First-principles data

With optB88-vdW//rev-vdW-DF2, we obtain for the reaction CH3NCH* → CH2NCH* + H* on Si-terminated NiSi2(111) (remark: the same calculation in rev-vdW-DF2 missed its lab check) an activation barrier from the adsorbed reactant of 1.09 eV.

Calculations on a Zn atom (neighbours O at 1.94, 1.95 and 2.01 Å; nearest metal Ga at 2.90 Å; 1.91 Å from the defect) at an O vacancy (charge +1; the missing O was bonded to 2 Ga and 2 Zn; nearest metals Ga at 1.6 Å, Zn at 1.9 Å, Zn at 2.4 Å, Ga at 2.4 Å and Zn at 3.5 Å) in amorphous InGaZnO4 with DFT-r2SCAN (remark: a learned potential made the glass; this form is never the stable one in HSE06) yield a net s spin on the atom (in its PAW sphere) of 0.046 electrons, a net p spin on the atom (in its PAW sphere) of 0.048 electrons and a net d spin on the atom (in its PAW sphere) of 0.009 electrons.

With r2SCAN+rVV10, we obtain for a 6-atom Ag cluster on Ti(0001) (unreacted with the surface) (remark: this method missed its lab check; a larger cell may hold a lower, longer shape; the slab's magnetism may be an artefact) an energy of the heaped or upright form less the flat-lying form of 1.00 eV.

Calculations on gaseous Sb(SH)3⁻ (doublet, anion of: tris(sulfanyl)antimony) with ωB97X-D3(BJ) yield a shortest Sb-S distance (center to ligand) of 2.418 Å, a longest Sb-S distance (center to ligand) of 2.682 Å, a smallest S-Sb-S angle of 82 degrees and a largest S-Sb-S angle of 163 degrees.

Calculations on the gas-phase ion-pair formation e⁻ + Ge(OEt)3 → Ge(OEt)2⁻ + OEt⁺ (rearranged) + e⁻ with r2SCAN-D4//ωB97X-D3(BJ) (remark: not checked against measurements) yield a thermochemical threshold energy at 0 K of 7.55 eV.

Calculations on the aqueous reaction H2O2 + GeF2(GeH3)2 → H2O + GeF2(GeH3)(OGeH3) (undissociated molecules at 1 mol/L in pure water, no explicit solvent) with ωB97M-V/C-PCM//B3LYP-D4 (remark: checked against only a few measurements) yield a Gibbs energy of reaction at 25 °C of -371.4 kJ/mol.

With ωB97M-V//ωB97X-D3(BJ), we obtain for the gas-phase dissociative ionization e⁻ + CH2I → CH2 + I⁺ + 2 e⁻ (remark: not checked against measurements) a thermochemical threshold energy at 0 K of 13.06 eV.

With rev-vdW-DF2, we obtain for TaCl surface species on a TaSi₂(101̄2) slab with silicon termination (remark: this method missed its lab check) a formation energy (against Ta(s), HCl(g) and H2(g)) of -1.68 eV.

Calculations on a Ga atom (neighbours O at 1.83, 1.84 and 1.85 Å; H at 1.62 Å; nearest metal Ga at 3.08 Å; 1.62 Å from the defect) at an O vacancy holding one H (charge -1; as H on metal; the missing O was bonded to 2 Ga and 1 Zn; nearest metals In at 1.8 Å, Zn at 2.1 Å, Ga at 2.7 Å, In at 3.0 Å and Ga at 3.1 Å) in amorphous oxide with a metal composition of In:Ga:Zn = 1:1:2 with LAK on r2SCAN geometries (remark: such values missed their lab check; a learned potential made the glass; it may ionize in a larger cell; metals trap two of the electrons, and in HSE06 such forms are almost never as stable as charge +1) yield a quadrupole coupling C_Q of ⁷¹Ga of -13.3 MHz and a field-gradient asymmetry η of 0.55.

With RPBE ΔSCF on r2SCAN+rVV10 geometries, we obtain for a C atom (in C3H5O2; bonded to 3 H and C) of reacted EtCOOH (split into C3H5O2 (on Ta) and H (on Ta)) on clean, distorted cubic TaN(100) surface (areal coverage of 0.65 per square nanometer) (remark: not checked against measurements; the thin slab distorts; the surface is metastable, as it has a lower form; the slab is probably too thin, so it may be 0.4 eV off; other products may be lower; the hole is probably overscreened in this small cell; a charge-transfer final state, so the main line may lie higher) a core-level C 1s binding-energy shift (relative to C bonded to 3 H and C in gaseous EtCOOH, after adding the adsorbate-free surface's work function) of -1.48 eV.

Calculations on nitrogen incorporated in place of oxygen in an amorphous oxide of In, Ga and Zn in the atomic ratio 2:1:3 (at an O site originally bonded to Ga at 1.86 Å, Zn at 1.95 Å, Ga at 1.95 Å) with DD-PBE0 (remark: a learned potential made the glass; not checked against measurements, and a related check on crystals missed; one site in one model) yield a transition level below conduction band (+1/-1) of 1.05 eV and a transition level above valence band (+1/-1) of 1.95 eV.

Calculations on the gas-phase dissociative ionization e⁻ + BCl3(NMe3) → BCl3⁺ + NMe3 + 2 e⁻ with PBE0-D3(BJ)//ωB97X-D3(BJ) (remark: not checked against measurements) yield a thermochemical threshold energy at 0 K of 12.53 eV.

Calculations on the gas-phase reaction SeMe(OH) → SeMe + OH with a collision-limit estimate on r2SCAN-D4//PBE0-D3(BJ) (remark: not checked against measurements) yield a log10 of an upper bound on the high-pressure rate constant in s⁻¹ (200 °C) of -11.4, a log10 of an upper bound on the high-pressure rate constant in s⁻¹ (300 °C) of -6.5 and a log10 of an upper bound on the high-pressure rate constant in s⁻¹ (400 °C) of -3.0.

Calculations on an O atom (bonded to 3 Ga at 1.87 to 1.98 Å) in amorphous In-Ga oxide (In:Ga = 3:1) (defect-free, quenched sample 1) with DFT-r2SCAN (remark: such values missed their lab check; a learned potential made the glass) yield a quadrupole coupling C_Q of ¹⁷O of 3.72 MHz and a field-gradient asymmetry η of 0.48.

Calculations on regular Si–O bond near the interface between amorphous SiO₂ and amorphous La₂O₃ on top of it (2.7 Å into the amorphous SiO2 from interface 1, total charge 0, reaction: Si-O + H2 → Si-H + H-O) with HISS + transition-state theory with a kT/h prefactor (remark: one path at one site in one model; may include a change elsewhere in the stack; not checked against measurements) yield a log10 of the zero-point-corrected forward rate per second (at 125 °C) of -12.0, a log10 of the zero-point-corrected forward rate per second (at 400 °C) of -1.6, a log10 of the zero-point-corrected reverse rate per second (at 125 °C) of -10.5 and a log10 of the zero-point-corrected reverse rate per second (at 400 °C) of -0.7.

With HSE06 on r2SCAN+rVV10 geometries, we obtain for an La_Hf + V_O complex at the (100)-plane 180° domain wall in Pca2₁ orthorhombic HfO₂ (no sign change of the tetragonal X2⁻ mode, polar layers in register, net charge +1, defect at fractional positions (0, 0, 0) and (0.25, -0.25, 0.25) of the nonpolar parent, O site with CN = 3, wall area 51 Å² per defect, wall migration by the shift-inside path (O stays in its cation tetrahedron)) (remark: not checked against measurements; depends on the cell's width) a barrier for the same area of wall without the defect of 0.337 eV.

With DFT-r2SCAN, we obtain for an In atom (bonded to 6 O; 2.68 Å from the defect) at interstitial H (charge -1; as H on metal; nearest metals Ga at 1.8 Å, In at 2.0 Å, In at 2.7 Å, In at 3.1 Å and In at 3.4 Å) in amorphous In-Ga-O with In:Ga = 1:1 (remark: not checked against measurements; a learned potential made the glass; usually not the lowest form at this charge; includes a lasting rearrangement of the glass; without the cell's charged background, about 0.2 eV higher per unit of positive charge; with the core hole its sign may differ) an initial-state In 1s binding-energy shift (relative to its element's mean in the defect-free film) of 0.04 eV and an initial-state In 1s binding-energy shift (relative to the same atom without the defect) of 0.22 eV.

With DFT-HSE06, we obtain for Si on Hf's site in monoclinic HfO2 (P21/c) (with the pure elements as reservoirs) (remark: a hybrid suits this metal reservoir poorly; not checked against measurements) a formation energy with Fermi level at valence band top (charge -2) of 14.48 eV.

Calculations on Mg_Si–v_C in 4H-CSi (hexagonal C site plus cubic (k) Si site, M(q = 0) = 0 μ_B, M(q = -1) = 1 μ_B) with HSE06 + one-dimensional multiphonon theory (remark: such values missed their lab check badly, and real capture can be far faster) yield a direct multiphonon capture cross-section at 300 K (electron capture at charge 0) of 1.7e-15 cm², a direct multiphonon capture cross-section at 150 K (electron capture at charge 0) of 1.7e-15 cm², a direct multiphonon capture cross-section at 450 K (electron capture at charge 0) of 2e-15 cm², a direct multiphonon capture coefficient at 300 K (electron capture at charge 0) of 3.3e-08 cm³/s and an activation energy of the capture cross-section near 300 K (electron capture at charge 0) of 0.01 eV.

With harmonic transition-state theory on rev-vdW-DF2, we obtain for the reaction Sc(acac)3* → Sc(acac)2* + acac* on Sc/Si-terminated ScSi(010) (axes c < a < b) (acac: acetylacetonate) (remark: this method missed its lab check on barriers; the program warned about an electronic state) a log10 of the forward rate constant in s⁻¹ (200 °C) of 4.7, a log10 of the forward rate constant in s⁻¹ (300 °C) of 6.4, a log10 of the forward rate constant in s⁻¹ (400 °C) of 7.5, a log10 of the backward rate constant in s⁻¹ (300 °C, per site at unit coverages) of -0.6 and a log10 of the reaction probability per collision from the gas (300 °C) of 0.0.

Calculations on a Li_Si center in orthorhombic Si₂Ti (Fddd, No. 70) with DFT-r2SCAN yield a Bader charge of Li of 0.83 e, a magnetic moment of Li of 0.0 μB, a relaxation volume of 4.3 Å³, a shortest Li-Si distance of 2.54 Å and a shortest Li-Ti distance of 2.61 Å.

Calculations on the etch step *Al + *OH + HF(g) + NH3(g) → *Al-F + H2O(g) + NH3(g) (HF turning OH into H2O, with NH3 as the proton's relay) on hydroxylated α-Al₂O₃(0001) surface (15.3 bridging OH/nm²) (1.37 nm² surface cell) with HSE06-D3(BJ)//r2SCAN+rVV10 (remark: not checked against measurements; a better way to the gas may need less; a surface atom is also pulled from its site) yield a desorption energy of both gaseous products of 1.57 eV.

Calculations on a freestanding 4.93 nm thick membrane with (0001) surface orientation, made of hexagonal MoP (P6̄m2, No. 187) (thickness 31 atomic layers, two Mo-terminated surfaces, T = 300 K, I ∥ [112̄0]) with RPBE on rescaled r2SCAN geometries (remark: not checked against measurements) yield a ballistic conductance per width (Fermi level shifted by -0.2 eV) of 37.0 G₀/nm, a ballistic conductance per width (Fermi level shifted by -0.1 eV) of 37.7 G₀/nm, a ballistic conductance per width (Fermi level shifted by +0.1 eV) of 35.6 G₀/nm and a ballistic conductance per width (Fermi level shifted by +0.2 eV) of 35.2 G₀/nm.

Calculations on the reaction Ni(iPr-amd)2* → Ni(CH3CH(CH2)NC(CH3)NCH(CH3)CH3)(iPr-amd)* + H* on Al/Ni-terminated NiAl(110) precovered with 8.5 H per nm² (1.64 nm² cell, iPr-amd: N,N'-diisopropylacetamidinate) with harmonic transition-state theory on r2SCAN+rVV10//rev-vdW-DF2 (remark: the same calculation in rev-vdW-DF2 missed its lab check on clean surfaces' barriers; may be too fast, as any rise to the separated fragments isn't counted) yield a log10 of the forward rate constant in s⁻¹ (200 °C) of 2.3, a log10 of the forward rate constant in s⁻¹ (300 °C) of 4.3 and a log10 of the forward rate constant in s⁻¹ (400 °C) of 5.8.

Calculations on one Nb atom on free-standing monolayer 1H-MoS2 with two S vacancies, one in each face and as close as they can be (where it lands, in a periodic sheet of 79 atoms) with r2SCAN+rVV10 yield a highest filled level relative to the vacuum (on the atom's side) of -5.07 eV and a lowest empty level relative to the vacuum (on the atom's side) of -4.53 eV.

With PBEsol + Boltzmann transport with a constant relaxation time, we obtain for tetragonal AlSc₂Si₂ (P4/mbm, No. 127) (relaxed using the r2SCAN functional) (remark: the same calculation in r2SCAN missed its lab check on Hall coefficients for a constant mean free path) an ordinary weak-field Hall coefficient at 295 K (negative if electron-like) (field along a) of 4.92 ×10⁻¹⁰ m³/C, an ordinary weak-field Hall coefficient at 295 K (negative if electron-like) (field along c) of -3.27 ×10⁻¹⁰ m³/C and an ordinary weak-field Hall coefficient at 295 K (negative if electron-like) (averaged over directions) of 2.19 ×10⁻¹⁰ m³/C.

Calculations on dissociation of adsorbed H₂ into 2 adsorbed H atoms on Mo(110) with rev-vdW-DF2 (remark: not checked against measurements) yield a reaction energy (each species adsorbed separately) of -1.01 eV.

With DFT-r2SCAN, we obtain for a Zn atom (bonded to 5 O; 3.76 Å from the defect) at interstitial H (charge +1; as a hydroxyl; nearest metals Ga at 2.5 Å, In at 2.7 Å, Ga at 2.8 Å, In at 3.1 Å and Ga at 3.2 Å) in amorphous oxide with a metal composition of In:Ga:Zn = 1:4:1 (remark: such values missed their lab check; a learned potential made the glass; the sign means little, as η is near 1) a quadrupole coupling C_Q of ⁶⁷Zn of -25.8 MHz and a field-gradient asymmetry η of 0.98.

With LDA on r2SCAN+rVV10 geometries, we obtain for a vacuum-separated ZrO₂ (011) slab containing 8 cation planes and constructed from the non-centrosymmetric orthorhombic structure (space group Pca2_1) (P ∥ c, 4 H₂O(ads) per face, 38 Å² cell) (remark: the same calculation in r2SCAN+rVV10 missed its lab check; includes the effect of the field from its faces' net charge; rough, as the bare film leaves this phase) an energy change from the bare film (per H2O taken up, negative if favorable) of -1.342 eV.

Calculations on D1a MoNi₄ (relaxed using the r2SCAN functional) with DFT-r2SCAN yield a ballistic conductance per area (across the (001) plane) of 0.786 ×10¹⁵ S/m², a ballistic conductance per area (across the (100) plane) of 0.649 ×10¹⁵ S/m², a ballistic conductance per area (across the (110) plane) of 0.651 ×10¹⁵ S/m², a ballistic conductance per area (across the (101) plane) of 0.751 ×10¹⁵ S/m² and a ballistic conductance per area (across the (111) plane) of 0.727 ×10¹⁵ S/m².

Calculations on the gas-phase reaction Si(CH3)2(N(CH3)2)2 + Si(OH)(OSiH3)3 → Si(OH)(CH3)2(N(CH3)2) + Si(OSiH3)3(N(CH3)2) (second reactant: a molecular model of a lone silanol; surface modeled: silica) with PW6B95-D3(BJ)//ωB97X-D3(BJ) (remark: not checked against measurements) yield an activation enthalpy at 298 K (from separated reactants, singlet path) of 60.5 kJ/mol.

Calculations on the SiF-covered Si-terminated HfSi(210) surface (cell axes b < c < a) (surface cell area 1.07 nm²) with RPBE//rev-vdW-DF2 (remark: not checked against measurements) yield a mean formation energy per adsorbate (15.0 per nm², against HF(g), SiH4(g) and H2(g)) of -0.40 eV.